Calculated properties

At the HSE06-D3(BJ)//r2SCAN+rVV10 level, the reaction AlCl3(g) + H* → AlCl2* + HCl(g) (exchange with a surface group; the molecule's Cl atom bonds to the surface group's H atom, and the rest of the molecule stays on the surface) at a surface N adatom on H-terminated AlN(0001)-(2×2) with N adatoms (1.00 nm² cell) (remark: not checked against measurements; no saddle was found) shows an activation barrier (from the adsorbed state) of 2.09 eV.

At the rev-vdW-DF2//r2SCAN+rVV10 level, the reaction SiH3(NSi2H6) → SiH2(NSi2H6)* + H* on bare W(110) (1.13 nm² cell) (remark: r2SCAN+rVV10 missed its lab check on barriers) shows an activation barrier (from the adsorbed state) of 0.00 eV and a transition-state energy (relative to the separated reactants) of -5.99 eV.

At the ωB97M-V//r2SCAN+rVV10 with a CCSD(T) cluster correction level, the reaction Si-H* + MoO2Cl2 → Si-MoO2Cl* + HCl (ligand exchange on a hydrogen-ended surface) on 4H-SiC(0001), with one H on each top Si atom (0.98 nm² cell) (remark: not checked against measurements; a spin crossing wasn't calculated; on the hexagonally stacked one of this polytype's two terraces; the saddle covers only part of the step) shows an activation barrier (from the adsorbed state) of 1.17 eV.

At the RPBE//r2SCAN+rVV10 level, the reaction Ge (second layer) + Si (top layer) → Ge (top layer) + Si (second layer) (direct exchange between the top two layers; the two bonded atoms swap places directly, with no adatom or vacancy to help) on Cl-covered Si(001)-2×1 (2.36 nm² cell) (remark: not checked against measurements) shows an activation barrier of 3.25 eV and a reverse barrier of 2.97 eV.

According to r2SCAN+rVV10, the reaction SiPh(OMe)3 → C9H13O3Si* + H* (by C-H scission; SiPh(OMe)3 = trimethoxy(phenyl)silane) on bare Cu(111) (1.48 nm² cell) (remark: this method missed its lab check on barriers) has an activation barrier (from the adsorbed state) of 1.57 eV and a transition-state energy (relative to the separated reactants) of 0.04 eV.

At the rev-vdW-DF2//r2SCAN+rVV10 level, the reaction CHO2* + H2O → HCOOH + OH* at a full inhibitor layer of HCOOH (bound by HCOOH + NH2* → CHO2* + NH3; 4.3 per nm²) on amorphous Si3N4 with surface densities of 4.3 NH2 and 4.3 NH per nm² (1.16 nm² cell) (remark: r2SCAN+rVV10 missed its lab check on layers' densities and losses; its edge-sharing tetrahedra may be unusually reactive; one patch of a glass that a learned potential made; the slab has a lower form) shows an activation barrier (from the adsorbed state) of 0.70 eV, a transition-state energy (relative to the separated reactants) of 0.25 eV, a reaction energy (from the separated reactants to the adsorbed products) of -0.17 eV, a reaction energy (from the separated reactants to the separated products) of -0.13 eV and a desorption energy of the gaseous product of 0.03 eV.

According to optB88-vdW//r2SCAN+rVV10, the reaction Ru(dmbd)(CO)3 → Ru(CO)3* + dmbd* (Ru(dmbd)(CO)3 = tricarbonyl(2,3-dimethylbutadiene)ruthenium) at a full inhibitor layer of acetylacetone (enol) (bound by Hacac → C5H7O2* + ½ H2; 3.4 per nm²) on clean (100) surface of TiN (1.78 nm² cell) (remark: not checked against measurements; from a constrained structure, not a true saddle; its electronic state is in doubt) has an activation barrier (from the adsorbed state) of 6.46 eV.

According to HSE06-D3(BJ)//r2SCAN+rVV10, the reaction GeH4(g) → GeH3* + H* (dissociative adsorption) at two top atoms that surface each other across a trough (bare Si and bare Si) on H-terminated Si(110) except at the reaction site (1.25 nm² cell) (remark: r2SCAN+rVV10 missed its lab check on barriers; a barrierless path may exist; the saddle may be that of another motion) has an activation barrier (from the adsorbed state) of 0.03 eV, a transition-state energy (relative to the separated reactants) of -0.22 eV, a reverse barrier of 2.43 eV and an overall barrier (largest rise from any state to a later one) of 0.03 eV.